AuRb (space group Pm-3m, No. 221); DD-r2SCANH with spin-orbit coupling; DD-r²SCANH direct–fundamental gap difference Eg,dir − Eg: 0.99 eV
F5MgNi (space group P-1, No. 2), double counting: following, kelvin: 600; PBEsol+DMFT at 600 K, paramagnetic; band gap of the paramagnetic state from DMFT: 4.7 eV; largest long-lived local moment along one axis in paramagnetic DMFT: 2.8 Bohr magnetons; largest single-axis instantaneous local moment from dynamical mean-field theory: 2.86 Bohr magnetons
rock-salt NaCl (space group Fm-3m); r2SCAN+rVV10; density: 2.25 g/cc; E_hull (compound itself excluded from the hull): -508 meV/atom; E_coh: 3.37 eV per atom [lab value: density 2.165 g/cm³ (halite, 298 K), cohesive energy 3.3 eV per atom]
CaEu2H6 (space group P-6, No. 174); DFT (r2SCAN); density: 5.05 g/cc; E_hull (compound itself excluded from the hull): 7 meV/atom; E_coh: 2.95 eV per atom
HfZrO2 (space group P-6); DFT (r2SCAN); average volume per atom: 12.6 Å³/atom
Cr5Ga2Si (space group I4/mcm, No. 140); DFT (r2SCAN); total magnetic moment per atom: 0.00 Bohr magnetons per atom
BNb (space group Pnma, No. 62); DFT-PBE; total magnetic moment per atom: 0.00 Bohr magnetons per atom
CoO3Pt (space group Fddd, No. 70); r2SCAN+U; density: 8.82 g/cc; E_hull (compound itself excluded from the hull): 184 meV/atom
ScNbN2 (space group R-3m); DFT (r2SCAN); calculated E_gap: 0.00 eV
MnNiRe2Si2 (space group Ama2, No. 40); DFT (r2SCAN); average volume per atom: 11.8 Å³/atom
O12Ru3SnSr4 (space group P21/c, No. 14); DFT (r2SCAN); density: 6.45 g/cc; E_hull (compound itself excluded from the hull): 22 meV/atom; E_coh: 5.31 eV per atom; electronic density of states at the Fermi level N(EF): 0.05 per eV per atom
NbSn13 (space group P4/m, No. 83); DFT (r2SCAN) (remark: the magnetic order is undecided); total magnetic moment per atom: 0.03 Bohr magnetons per atom
F6FeHgRb (space group F-43m, No. 216), transition: Néel; r2SCAN+U fit to orders; Curie–Weiss temperature ΘCW from exchange parameters fitted to magnetic orderings: -102 K; width of the magnon spectrum from mapping the energies of magnetic orders onto a spin model: 8 meV; magnon speed from a fit to the energies of magnetic configurations: 5.1 km s⁻¹
rhombohedral K2O3Sn2 (space group R-3m, No. 166); DFT-PBE; calculated lowest direct bandgap: 1.24 eV
LiMnPO4·6H2O (space group R3c, No. 161); r2SCAN+U+rVV10; average volume per atom: 8.2 Å³/atom
Ba2PtSe6Ti (space group P-3m1, No. 164); r2SCAN+rVV10; formation energy from the elements: -1.45 eV per atom
CuKMoS4 (space group C2, No. 5); DFT (r2SCAN); average volume per atom: 25.1 Å³/atom
O6WY2 (space group C2/m, No. 12); DFT (r2SCAN); calculated lowest direct bandgap: 3.71 eV
CF6OS2 (space group P1, No. 1); r2SCAN+D4; total magnetic moment per atom: 0.00 Bohr magnetons per atom
CoO6OsSr2 (space group I4/m, No. 87); DFT (r2SCAN); average volume per atom: 12.1 Å³/atom
NNi2V4 (space group Fd-3m, No. 227); DFT (r2SCAN); formation energy from the elements: -0.62 eV per atom
AgAsO6Te (space group P312, No. 149); DFT (r2SCAN); E_hull (compound itself excluded from the hull): -26 meV/atom
Zn2Mn3O5 (space group Cm); r2SCAN+U; average volume per atom: 12.6 Å³/atom
Ni3Pd (space group R-3m, No. 166); DFT (r2SCAN); density: 9.93 g/cc; E_coh: 4.47 eV per atom; electronic density of states at the Fermi level N(EF): 1.019 per eV per atom